We ran r2SCAN on MgNiGe<sub>2</sub> (space group Cmcm) and found that its interband ε2 (3 eV) is 18 and its interband ε2 (5 eV) is 9.7.